| compound | symmetry | case | functional | remark | result |
|---|---|---|---|---|---|
| Mo3Si | Pm-3n, No. 223 | B at an interstitial site, under 1 bar each of B2H6 and H2, if no compound forms | r²SCAN+rVV10 on rescaled r²SCAN geometries | not checked against measurements | base-10 logarithm of the solid solubility of boron at 100 °C in atoms per matrix atom -39.3; base-10 logarithm of the solid solubility of boron at 400 °C in atoms per matrix atom -19.1; base-10 logarithm of the solid solubility of boron at 800 °C in atoms per matrix atom -9.6 |
| AlTi2N | P6_3/mmc, No. 194 | B at an interstitial site, under 1 bar each of B2H6 and H2, if no compound forms | r²SCAN+rVV10 on rescaled r²SCAN geometries | not checked against measurements; beyond the dilute limit, so only a formal value | base-10 logarithm of the solid solubility of boron at 400 °C in atoms per matrix atom 0.6; base-10 logarithm of the solid solubility of boron at 800 °C in atoms per matrix atom 2.4 |